hybrid DFT (HSE06) run on Si2N2O [Cmc21], B on Si's site next to O on N's site, in its lowest form at each charge (remark: the supercell may bias an open shell's anisotropy; a charge isn't stable at this strain; not checked against measurements) finished: ΔEf (q = +1, EF = E_VBM) at +1% strain under uniaxial stress along [100] = 58 meV